InF3 (01-12), reaction In(hfac)2* + F* → In vacancy + InF(hfac)2(g) at a top In atom (originally bonded to 6 F), 1.17 nm² cell
functional: RPBE//r2SCAN+rVV10
remark: not checked against measurements; a state may be metastable; crowded by its periodic images
ΔE_des of the etch product: 0.36 eV

Rh(CH2CHCH)* on the Si-terminated RhSi(011) surface (MnP structure type, axes b < a < c)
functional: r2SCAN+rVV10//rev-vdW-DF2
remark: the same calculation in rev-vdW-DF2 missed its lab check
formation energy, ΔE_form, using solid Rh, CH4 gas and H2 gas as references: 3.27 eV

gas-phase dissociation GeEt2Cl2⁻ → GeEt2Cl + Cl⁻
functional: ωB97M-V//ωB97X-D3(BJ)
remark: not checked against measurements
energy of dissociation at 0 K: 1.40 eV

gas-phase electron-impact dissociative ionization AuCl(CO) + e⁻ → CO⁺ + AuCl + 2e⁻
functional: PBE0-D3(BJ)//ωB97X-D3(BJ)
remark: not checked against measurements
thermochemical threshold at 0 K: 16.44 eV

amorphous In2O3 (a-In2O3), In atom (bonded to 6 O; to 5 O without the defect; 3.84 Å from the defect) at an O vacancy holding one H (charge +1; as H on metal; the missing O was bonded to 4 In; nearest metals In at 2.2 Å, In at 2.2 Å, In at 2.4 Å, In at 2.6 Å and In at 3.6 Å)
functional: r2SCAN
remark: such values missed their lab check, which had only other elements; a learned potential made the glass; includes a lasting rearrangement of the glass; the sign means little, as η is near 1
indium-115 quadrupolar coupling C_Q: 258 MHz
asymmetry η_Q of the quadrupole coupling tensor: 0.95

antipolar o-Hf0.5Zr0.5O2 (Pbca), clamped to the polar phase's (111) plane at -3% biaxial strain, in its own lowest orientation, one quasi-random Hf16Zr16O64 cell
functional: HSE06 on r2SCAN+rVV10 geometries
remark: not checked against measurements
calculated energy gap: 5.70 eV

aqueous reaction with reactants HF and GeHF2(SiH3) and products GeF3(SiH3) and H2, undissociated molecules at 1 mol/L in pure water, no explicit solvent
functional: PBE0-D3(BJ)/SMD//B3LYP-D4
remark: checked against only a few measurements; the continuum hydrates HF too weakly
ΔG_rxn at 25 °C: -34.5 kJ/mol

the aqueous reaction H2O + SiF(OH)3 → HF + Si(OH)4, undissociated molecules at 1 mol/L in pure water, no explicit solvent
functional: r2SCAN-D4/SMD//B3LYP-D4
remark: checked against only a few measurements; the continuum hydrates HF too weakly
ΔG_rxn at 25 °C: 36.2 kJ/mol

rammelsbergite (nickel diarsenide), r2SCAN structure, axes c < a < b
functional: r2SCAN with spin–orbit coupling
ρ₀λ product along a (constant mean free path approximation): 18.7 ×10⁻¹⁶ Ω m²
product of bulk resistivity and electron mean free path for current along b, with constant mean free path: 18.1 ×10⁻¹⁶ Ω m²
c-axis ρ₀λ figure of merit in the constant-mean-free-path approximation: 14.5 ×10⁻¹⁶ Ω m²
resistivity-mean free path product ρλ in the constant-λ approximation (from the orientationally averaged conductivity): 16.9 ×10⁻¹⁶ Ω m²

beta-ZrF4 (100), reaction Zr(NH2)* + 3 F* → Zr vacancy + ZrF3(NH2)(g) at a top Zr atom (originally bonded to 6 F), 1.54 nm² cell
functional: r2SCAN+rVV10
remark: not checked against measurements
ΔE_des of the etch product: 3.83 eV

bond scission of adsorbed CH3C(C)CHC(CH3)CHO that gives CH3C(C)CC(CH3)CHO* and H* on ruthenium (10-11)
functional: harmonic transition-state theory on r2SCAN+rVV10//rev-vdW-DF2
remark: the same calculation in rev-vdW-DF2 missed its lab check on barriers
log10(k_1/s⁻¹), forward step, T = 200 °C: 6.9
log10(k_1/s⁻¹), forward step, T = 300 °C: 8.1
log10(k_1/s⁻¹), forward step, T = 400 °C: 8.9
log10 of the site-normalized backward rate constant in s⁻¹ at unit coverages, 300 °C: 3.4

β-trisilicon tetranitride, vacancy–Ge defect pair (Vac_N–Ge_Si), charge 0, spin 1/2, on the N site with 3 Si at a mean 1.73 Å, about Cs symmetry, nucleus: Si with 3 N at 1.72 to 1.74 Å, with the most spin
functional: DD-PBE0 on HSE06 geometries
spin-up minus spin-down electron count in the atom's Voronoi cell: 0.309 electrons

a-Ta2O5 with an OH site density of 4.7 sites/nm², reaction [C2H5O]* + HfCl4 → Cl* + [C2H5O]HfCl3 at a full inhibitor layer of ethanol (bound by EtOH + OH* → C2H5O* + H2O; 4.7 per nm²), less one molecule per cell,, 1.27 nm² cell
functional: r2SCAN+rVV10
remark: not checked against measurements; one patch of a glass that a learned potential made; the slab has a lower form
energy change of reaction from isolated reactants to adsorbed products: -1.47 eV
energy of the separated products relative to the separated reactants: 0.06 eV

single Li atom on freestanding pristine monolayer 1T-TiS2, where it lands
functional: r2SCAN+rVV10
remark: this method missed its lab check
distance from the sheet's mid-plane: 2.73 Å

h-BN (space group P63/mmc), N on B's site, at the measured lattice, charge 0
functional: r2SCAN
Bader effective charge of an individual N atom at a distance of 0.0 Å from the defect center: 0.00 e
average net Bader charge of 3 nitrogen atoms at a distance of 1.5 Å from the defect centre: -1.48 e
average net Bader charge of 6 boron atoms at a distance of 2.5 Å from the defect centre: 2.21 e
average net Bader charge of 3 nitrogen atoms at a distance of 2.9 Å from the defect centre: -2.22 e
Bader effective charge of an individual N atom at a distance of 3.0 Å from the defect center: -2.21 e
average net Bader charge of 2 boron atoms at a distance of 3.3 Å from the defect centre: 2.22 e

a-Al2O3 with an OH site density of 7.2 sites/nm², reaction O-H* + AlMe2(OiPr) → O-AlMe2* + iPrOH (AlMe2(OiPr) = isopropoxodimethylaluminium) at a full inhibitor layer of acetic acid (bound by AcOH + OH* → C2H3O2* + H2O; 5.4 per nm²), less one molecule per cell,, 1.11 nm² cell, gas at 10 Pa
functional: transition-state theory on ωB97M-V//r2SCAN+rVV10
remark: not checked against measurements; one patch of a glass that a learned potential made; the reference layer relaxed to a lower form; the slab has a lower form; with estimated vibrations
lg(k/s⁻¹) for the reaction starting from the adsorbed state, 250 °C: -3.2

the aqueous cleavage of the Si-C bond of Si(OH)2F-CH3 (a cluster model of a low-k organosilicate) by HF, 3 further explicit waters, etchant at 1 mol/L, associative path
functional: DLPNO-CCSD(T)/CBS//B3LYP-D4 plus ωB97M-V/SMD solvation
remark: this method missed its lab check; the change with temperature is unreliable
log10 k (Eyring, per bond, k in s⁻¹, 80 °C, 1 M etchant): -12.2

bare AlN(10-10) slab, etch step CHF3(g) → CF2 (near the surface, with no covalent bond to it) + F (on 1 Al) + H (on 1 N) (CHF3 breaking its C-F bond), 0.93 nm² cell
functional: RPBE//r2SCAN+rVV10
remark: not checked against measurements
adsorption energy E_ads before reaction (negative = exothermic): -0.02 eV
E(product) − E(separated reactants): -0.88 eV

gas-phase dissociative electron attachment e⁻ + Me2O → OCH3 + CH3⁻, parent molecule: dimethyl ether
functional: r2SCAN-D4//ωB97X-D3(BJ)
remark: not checked against measurements
thermochemical threshold at 0 K: 3.27 eV

Σ5 (210)[001] symmetric tilt grain boundary in fluorite CoSi2
functional: r2SCAN + Landauer transport
remark: this method missed its lab check on pure metals' clean boundaries; a lower structure may exist
specific resistance of the spin-up channel: 9.02 fΩ m²
spin-down specific resistance: 9.60 fΩ m²

the gas-phase reaction Al(CH3CH(CH2)CH3)2(Me-amd) → Al(CH3NC(CH2)NCH3)(CH3CH(CH2)CH3) + CH3CH(CH3)CH3, Me-amd: N,N'-dimethylacetamidinate
functional: ωB97M(2)//PBE0-D3(BJ)
remark: the same calculation in ωB97M-V missed its lab check on main-group barriers
single-step activation enthalpy at 298 K: 250.8 kJ/mol

a (001) superlattice of anatase TiO2 and GeO2, 3 and 1 cation planes in turn, stress-free, space group P-4m2, the ideal anatase cell's axes a ≤ b
functional: LDA
remark: not checked against measurements
unit cell parameter a: 3.700 Å
b: 3.700 Å
c-axis length: 9.582 Å
V per formula unit: 32.79 Å^3

orthorhombic Pca2₁ HfO2, (111) film at -2% biaxial strain, uniform polarization reversal through the tetragonal structure
functional: r2SCAN+rVV10
volume per cation at the transition state: 33.00 Å^3
calculated energy gap (at the transition state): 5.34 eV

surface reaction MoF6(ads) + Al(ads) → MoF5(ads) + AlF(ads) on Mo(110)
functional: harmonic transition-state theory on rev-vdW-DF2
remark: this method missed its lab check on barriers; an adsorbed state has a lower form, perhaps behind a barrier; the barrier may be too low, as DFT didn't follow the whole path
log10 of the forward rate coefficient in s⁻¹ per surface site at 200 °C, for unit coverages of the reactants: 10.2
log10 of the forward rate coefficient in s⁻¹ per surface site at 300 °C, for unit coverages of the reactants: 10.6
log10 of the forward rate coefficient in s⁻¹ per surface site at 400 °C, for unit coverages of the reactants: 10.9

amorphous oxide with a metal composition of In:Ga:Zn = 1:4:1, Ga atom (bonded to 5 O; 3.51 Å from the defect) at interstitial H (charge -1; as a hydroxyl; nearest metals Ga at 2.6 Å, In at 2.7 Å, In at 2.8 Å, In at 2.9 Å and Zn at 2.9 Å)
functional: HSE06 on r2SCAN geometries
remark: such values missed their lab check; a learned potential made the glass; metals trap two of the electrons, and in HSE06 such forms are almost never as stable as charge +1; includes a lasting rearrangement of the glass; the sign means little, as η is near 1
⁷¹Ga quadrupole coupling C_Q (eQV_zz/h): -15.6 MHz

clean W(110) surface, reaction Mo(NtBu)2(NMe2)2 → Mo(NtBu)2(NMe2)* + NMe2* (Mo(NtBu)2(NMe2)2 = bis(tert-butylimido)bis(dimethylamido)molybdenum) at a full inhibitor layer of acetic acid (bound by AcOH → C2H3O2* + ½ H2; 7.4 per nm²), less one molecule per cell,, 1.48 nm² cell
functional: optB88-vdW//r2SCAN+rVV10
remark: not checked against measurements; from a constrained structure, not a true saddle; the inhibitors move aside, over an unknown barrier
transition-state energy relative to the separated reactants: 4.00 eV
ΔE‡ (from the adsorbed state): 4.82 eV
transition-state destabilization by the inhibitor (positive if raised), inhibited minus uninhibited surface at their respective best sites: 8.80 eV

Hf(O)H⁺ (rearranged) + H + 2e⁻ channel in the electron ionization of gas-phase Hf(O)H2
functional: B2GP-PLYP-D3(BJ)//ωB97X-D3(BJ)
remark: not checked against measurements
thermochemical threshold at 0 K: 10.39 eV

indium monophosphide (space group F-43m), Shockley partial of 30° character, Burgers vector 1/6⟨112⟩, line along ⟨110⟩, glide plane (111), core structure: glide set, unreconstructed, dipole array with cores 20 Å apart
functional: r2SCAN
remark: not checked against measurements; the cell has little or no gap, so it may not be converged
d_min(In-P) at the In core: 2.48 Å
maximum In–P bond length at the In core: 2.64 Å

underdense amorphous InGaZnO4 of density 5.24 g/cm³, O atom (bonded to 3 In and 1 Zn; to 2 In and 2 Zn without the defect; 2.54 Å from the defect) at an O vacancy holding one H (charge -1; as H on metal; the missing O was bonded to 2 In and 1 Zn; nearest metals In at 1.6 Å, In at 1.8 Å, Zn at 2.2 Å, Zn at 2.6 Å and In at 3.4 Å)
functional: LAK on r2SCAN geometries
remark: such values missed their lab check; a learned potential made the glass; metals trap two of the electrons, and in HSE06 such forms are almost never as stable as charge +1
¹⁷O C_Q: 1.77 MHz

an O vacancy near the interface of monoclinic HfO2(001) on amorphous SiO2, 0.5 Å into the monoclinic HfO2 from interface 2, at a site bonded to 2 Hf + 1 Si, Fermi level at the VBM of monoclinic HfO2, against O2 molecules
functional: r2SCAN
remark: one site in one model; includes a wider rearrangement of the stack; not checked against measurements
defect formation energy in charge state +2: 1.15 eV
defect formation energy in charge state +1: 3.65 eV

zinc-blende SiGe, O–H defect pair (O_i–H_i), an ordered alloy, charge 0, spin 1/2, about Cs symmetry, nucleus: Si with 4 Ge at 2.38 to 2.40 Å, 2.38 Å from the atom with the most spin
functional: HSE06
remark: this charge is never the stable one; the isotropic part lacks core polarization
isotropic hyperfine constant a(²⁹Si): -28.1 MHz
A_dip(²⁹Si) (A∥ = A_iso + 2A_dip): -4.83 MHz

hydrogen interstitial defect in amorphous In-Ga-Zn oxide of metal composition In:Ga:Zn = 4:2:3, mean over sites
functional: HISS
remark: a learned potential made the glass; not checked against measurements; some of its traps are shallow in r2SCAN, and may ionise in a larger cell
E_rel of OH next to two trapped electrons (charge -1, hydride taken as zero): -0.31 eV